We ran r2SCAN on a neutral Pd-on-P antisite in YPd4P2 (P42/mnm) (28-atom cell, from the pure elements) and found that its defect formation enthalpy ΔH_f is 1.7 eV.
When a neutral C interstitial in Zr4SiC2 (P21/m) (28-atom cell, from the pure elements) is calculated with r2SCAN+SOC (remark: doubtful: it includes the strain energy of another functional's geometry), the defect formation enthalpy ΔH_f is 0.3 eV.
We ran HSE06 on a neutral aluminum vacancy defect (Vac_Al) (site 2 of 7) in triclinic ordered Ga0.125Al0.875Sb (#1) (48-atom cell, from the pure elements) (remark: doubtful: it includes the strain energy of another functional's geometry) and found that its defect formation enthalpy ΔH_f is 3.7 eV.
When a neutral platinum vacancy defect (Vac_Pt) (next to 5 Al and 3 Ni) in rhombohedral Al3NiPt2 (#160) (24-atom cell, from the pure elements) is calculated with MACE-MPA-0 (machine-learned potential), the defect formation enthalpy ΔH_f is 2.1 eV.